DFT results

Formula, Symmetry, System, experiment, Theory, Remark, Result
ordered Sc₀.₆₂₅In₀.₂₅Al₀.₁₂₅N, "C222, no. 21", "oxygen-for-nitrogen substitution (ON) (next to 1 Al, 1 In and 4 Sc), 1 in 16", -, DFT-PBEsol, -, substitution energy -2.40 eV
CsAgRuBrCl₅, "P1, no. 1", -, -, PET-OMat-S (machine-learned potential), -, GH 3.11 GPa; Hill-averaged Young's modulus 8.49 GPa; Γ-point frequency of the computational cell's topmost phonon branch 305.3 cm^-1; mixing enthalpy with respect to P312 CsAgRuCl₆ and P312 CsAgRuBr₆ -0.986 meV atom⁻¹; polycrystalline Poisson's ratio ν (Hill average) 0.364; longitudinal wave velocity of the polycrystalline aggregate 2.132 km s⁻¹
Pt₂GaSi, "P2₁/m, no. 11", "neutral silicon-site vacancy (VSi), 32-atom cell, from the pure elements", -, r²SCAN+SOC, doubtful: it includes the strain energy of another functional's geometry, E_f 2.42 eV
Tl2HfSe3, P21/m, "sheet, 2 layers", -, HISS+SOC, -, valence band maximum below the vacuum level 4.38 eV
MgTiGa₂, "P4/mmm, no. 123", "aluminum-for-magnesium substitution (AlMg), 1 in 8", -, optB88-vdW, -, mean density of states in a window of roughly ±0.4 eV centred on EF 0.426 states/eV per atom
γ2-Mn₅Al₈, "R3m, no. 160", "vanadium-for-aluminum substitution (next to 9 Al and 3 Mn), 1 in 16", -, DFT-r2SCAN, "doubtful: the cells may be in different spin or electronic states, so their differences needn't come from the stated change", substitution energy -1.46 eV
FeSn, "Cmmm, no. 65", -, -, DFT-HSE06, -, net spin moment 1.28 Bohr magnetons per atom
Ru₃PtAl₄, "R-3m, no. 166", "(11-20)-oriented surface, 6.3 Å film", -, DFT-r2SCAN, -, work function φ 4.77 eV
ordered PtS₀.₂₅Se₁.₂₅Te₀.₅, "P1, no. 1", "neutral antisite platinum on the tellurium sublattice (PtTe) (site 1 of 2), 24-atom cell", -, rev-vdW-DF2, -, mean density of states in a window of roughly ±0.4 eV centred on EF 0.252 states/eV per atom
MoO₂, "Fm-3m, no. 225", -, "MoO2 (tugarinovite, P21/c): density = 6.58 g/cm³ (calculated from X-ray cell)", DFT-HSE06, -, lattice parameter along the a axis 4.896 angstrom; crystal density 7.242 g/cm³; mean nearest-neighbour distance 2.120 angstrom; min. internuclear distance 2.120 angstrom
Sr₄Te₃, "R-3m, no. 166", "neutral interstitial tellurium (Teᵢ), 28-atom cell", -, DFT-r2SCAN, -, total spin magnetic moment of the cell 0.000 Bohr magnetons; largest local magnetic moment (spin contribution) 0.000 Bohr magnetons
Cu2HfS3, P21/m, "(100) surface, 6.0 Å film", -, SOGGA, -, valence band maximum below the vacuum level 4.82 eV
RuSe₂, "Pa-3, no. 205", "(001)-oriented surface, 6.0 Å film", "bulk RuSe2 (Pa-3): optical gap = 1.0 eV (300 K, direct)", HSE06@PBE, -, calculated electronic band gap 1.34 eV
GaSF, "P3m1, no. 156", -, -, rVV10, -, hole effective mass (harmonic mean over directions) 1.751 m0
InTaO₄, "Cmmm, no. 65", "(100)-oriented surface, 13.5 Å film", -, DFT-r2SCAN, -, calculated electronic band gap 1.21 eV
SrMnZrN₃, -, "(110)-oriented film, about 9 Å thick (on the ordered crystal's own axes), with Ca for the outermost Sr", -, DFT-r2SCAN, -, net spin moment 0.39 Bohr magnetons per atom
BaFeRhP2, I-4m2, "neutral Fe-on-Rh antisite, 25-atom cell", -, DFT-PBEsol, -, mean density of states in a window of roughly ±0.4 eV centred on EF 0.478 states/eV per atom
Cd₇S₅Se₂, "I-4m2, no. 119", -, -, DFT-r2SCAN, -, lattice parameter along the a axis 4.210 angstrom; unit-cell edge length c 41.59 angstrom
Ca₃AgGa₃Sn₂, "P-62m, no. 189", "(10-10)-oriented surface, 6.3 Å film", -, DFT-r2SCAN, -, mean nearest-neighbour distance 2.867 angstrom; slab thickness d between the centres of the outermost atoms 5.150 angstrom; min. internuclear distance 2.705 angstrom
Sr₂CoZnO₂Se₂, "Cm, no. 8", "neutral cobalt-site vacancy (VCo), 32-atom cell, from the pure elements", -, DFT-r2SCAN, -, E_f 2.37 eV
Lu₂PbCl₂, "R-3m, no. 166", "free-standing 2D crystal, 3 layers", -, r²SCAN+D3(BJ), -, cleavage energy Ecl 0.25 J m⁻²
K₄AuBr₂Cl, "P2/m, no. 10", -, -, PET-OMAD-S (machine-learned potential), -, formation energy from the elements -1.41 eV per atom
SrIn₂P₂, "C2/m, no. 12", -, -, DFT-PBEsol, -, calculated electronic band gap 0.20 eV
B5N2P2As, "I-4m2, No. 119", "Zn-on-B substitution (next to 2 N), 1 out of 25", -, DFT-HSE06, doubtful: it includes the strain energy of another functional's geometry, substitution energy 0.67 eV